the MoO dissociation step (MoO(a) → Mo(a) + O(a)) on Mo(110) with an existing carbon adlayer of 7.1 atoms/nm² (simulation cell of 1.12 nm² in the surface plane) was studied in harmonic transition-state theory on RPBE//rev-vdW-DF2 (remark: the surface itself rearranges; the layer rearranges into a higher form than its reference, and a lower one may exist; the layer has a lower arrangement that the search missed; the search may have missed a lower arrangement of the layer; may include a further rebuilding of the surface; only an estimate, as no saddle converged), where its 200 °C forward rate constant, log10(k/s⁻¹) equals 3.0, its 300 °C forward rate constant, log10(k/s⁻¹) equals 4.7 and its 400 °C forward rate constant, log10(k/s⁻¹) equals 6.0.

Within harmonic transition-state theory on optB88-vdW//rev-vdW-DF2, RuO(chd)* → RuO* + chd* on the Ru(10-15) surface (chd: 1,3-cyclohexadiene) (remark: the same calculation in rev-vdW-DF2 missed its lab check on barriers) is found to have a 200 °C forward rate constant, log10(k/s⁻¹) of 8.3, a 300 °C forward rate constant, log10(k/s⁻¹) of 9.1, a 400 °C forward rate constant, log10(k/s⁻¹) of 9.7 and a log10 k$_{b}$ (s⁻¹ per site, unit coverages) at 300 °C of 4.3.

surface decomposition of TiI4* to TiI3* + I* on the Si termination of TiSi2(111) in the C54 phase was studied in harmonic transition-state theory on r²SCAN+rVV10//rev-vdW-DF2 (remark: the same calculation in rev-vdW-DF2 missed its lab check on barriers; the saddle has no imaginary mode on a rigid slab; the saddle is mainly another motion than the bond's breaking), where its 200 °C forward rate constant, log10(k/s⁻¹) equals 11.5, its 300 °C forward rate constant, log10(k/s⁻¹) equals 11.7, its 400 °C forward rate constant, log10(k/s⁻¹) equals 11.8, its log10 k$_{b}$ (s⁻¹ per site, unit coverages) at 300 °C equals 4.3 and its reactive sticking coefficient at 300 °C (log10) equals 0.0.

Within harmonic transition-state theory on optB88-vdW//rev-vdW-DF2, the reaction Al(C2H5)2(acac)* → Al(C2H5)2* + acac* on Al-terminated θ-CuAl2(001) (acac: acetylacetonate) (remark: the same calculation in rev-vdW-DF2 missed its lab check on barriers; the surface itself rearranges; DFT didn't follow the whole path) is found to have a 200 °C forward rate constant, log10(k/s⁻¹) of 3.0, a 300 °C forward rate constant, log10(k/s⁻¹) of 4.9, a 400 °C forward rate constant, log10(k/s⁻¹) of 6.2, a log10 k$_{b}$ (s⁻¹ per site, unit coverages) at 300 °C of 9.2 and a reactive sticking coefficient at 300 °C (log10) of 0.0.

the reaction Rh(acac)(CO)2* → Rh(CO)2* + acac* on Rh(111) precovered with 5.7 NH per nm² (1.57 nm² cell, acac: acetylacetonate) was studied in harmonic transition-state theory on r²SCAN+rVV10//rev-vdW-DF2 (remark: the same calculation in rev-vdW-DF2 missed its lab check on clean surfaces' barriers; DFT didn't follow the whole path; the slab's lower magnetic state isn't used; may be too fast, as any rise to the separated fragments isn't counted), where its 200 °C forward rate constant, log10(k/s⁻¹) equals -3.0, its 300 °C forward rate constant, log10(k/s⁻¹) equals -0.2, its 400 °C forward rate constant, log10(k/s⁻¹) equals 1.8 and its log10(s$_{r}$) at 300 °C, with s$_{r}$ the reactive sticking coefficient without blocking by the layer equals 0.0.

the dissociation of adsorbed AlH$_{2}$Cl into adsorbed AlH$_{2}$ and Cl on Cu(111) was studied in harmonic transition-state theory on r²SCAN+rVV10//rev-vdW-DF2 (remark: the same calculation in rev-vdW-DF2 missed its lab check on barriers), where its 200 °C forward rate constant, log10(k/s⁻¹) equals 7.7, its 300 °C forward rate constant, log10(k/s⁻¹) equals 8.5, its 400 °C forward rate constant, log10(k/s⁻¹) equals 9.2, its log10 k$_{b}$ (s⁻¹ per site, unit coverages) at 300 °C equals 11.7 and its reactive sticking coefficient at 300 °C (log10) equals 0.0.

the reaction Ti(NH)I4* → Ti(NH)I3* + I* on N/Ti-terminated TiN(100) was studied in harmonic transition-state theory on optB88-vdW//rev-vdW-DF2 (remark: the same calculation in rev-vdW-DF2 missed its lab check on barriers; the barrier may be too low, as DFT didn't follow the whole path), where its 200 °C forward rate constant, log10(k/s⁻¹) equals 9.9, its 300 °C forward rate constant, log10(k/s⁻¹) equals 10.3, its 400 °C forward rate constant, log10(k/s⁻¹) equals 10.6 and its log10 k$_{b}$ (s⁻¹ per site, unit coverages) at 300 °C equals 0.5.

Within harmonic transition-state theory on rev-vdW-DF2, the reaction TaNI* → TaN* + I* on N-terminated ε-TaN(10-11) (remark: this method missed its lab check on barriers) is found to have a 200 °C forward rate constant, log10(k/s⁻¹) of 9.9, a 300 °C forward rate constant, log10(k/s⁻¹) of 10.3, a 400 °C forward rate constant, log10(k/s⁻¹) of 10.6 and a log10 k$_{b}$ (s⁻¹ per site, unit coverages) at 300 °C of 9.6.

the dissociation of adsorbed CH$_{4}$ into adsorbed CH$_{3}$ and H on Ir(111) was studied in harmonic transition-state theory on optB88-vdW//rev-vdW-DF2 (remark: the same calculation in rev-vdW-DF2 missed its lab check on barriers), where its 200 °C forward rate constant, log10(k/s⁻¹) equals 4.6, its 300 °C forward rate constant, log10(k/s⁻¹) equals 5.6, its 400 °C forward rate constant, log10(k/s⁻¹) equals 6.4, its log10 k$_{b}$ (s⁻¹ per site, unit coverages) at 300 °C equals 6.3 and its reactive sticking coefficient at 300 °C (log10) equals -5.5.

Within harmonic transition-state theory on rev-vdW-DF2, acetylacetonate transfer from adsorbed Al(CH$_{3}$CH(CH$_{2}$)CH$_{3}$)(acac) to the Al/Ir-terminated IrAl(110) surface leaving adsorbed Al(CH$_{3}$CH(CH$_{2}$)CH$_{3}$) (acac: acetylacetonate) (remark: this method missed its lab check on barriers; the saddle has no imaginary mode on a rigid slab; the surface itself rearranges) is found to have a 200 °C forward rate constant, log10(k/s⁻¹) of -1.5, a 300 °C forward rate constant, log10(k/s⁻¹) of 1.1, a 400 °C forward rate constant, log10(k/s⁻¹) of 2.9 and a log10 k$_{b}$ (s⁻¹ per site, unit coverages) at 300 °C of 7.6.

Within harmonic transition-state theory on rev-vdW-DF2, the reaction Hf(Cp)* + H* → Hf* + CpH* on Si-terminated HfSi(210) (axes b < c < a) (remark: this method missed its lab check on barriers; only an estimate, as no saddle converged) is found to have a common logarithm of the rate constant of the forward reaction in s⁻¹ per site, at 200 °C and unit coverages of -18.3, a common logarithm of the rate constant of the forward reaction in s⁻¹ per site, at 300 °C and unit coverages of -12.9, a common logarithm of the rate constant of the forward reaction in s⁻¹ per site, at 400 °C and unit coverages of -9.1 and a log10 k$_{b}$ (s⁻¹ per site, unit coverages) at 300 °C of 7.2.

MoO$_{2}$Cl$_{2}$(ads) → MoO$_{2}$Cl(ads) + Cl(ads) on MoSi$_{2}$(112) (tetragonal, Si termination, O precoverage 7.3 nm⁻²) (simulation cell of 1.24 nm² in the surface plane) was studied in harmonic transition-state theory on rev-vdW-DF2 (remark: this method missed its lab check on clean surfaces' barriers; the surface itself rearranges; an adsorbed state may be short-lived; it may split as it lands; the layer has a lower arrangement that the search missed; may include a further rebuilding of the surface; may be too fast, as any rise to the separated fragments isn't counted), where its 200 °C forward rate constant, log10(k/s⁻¹) equals 11.0, its 300 °C forward rate constant, log10(k/s⁻¹) equals 11.3 and its 400 °C forward rate constant, log10(k/s⁻¹) equals 11.5.